Calculated properties

We ran r²SCAN+rVV10 on Ga₄Ti₇O₂₀ (C2/m, #12) (partner: Cu(001), face: (0 0 1)) and found that its interfacial adhesion work W_adh with Cu(001) at the r²SCAN+rVV10 level is 0.65 J/m2 and its wetting ratio Wad/2γ with Cu(001) (r²SCAN+rVV10) is 0.16.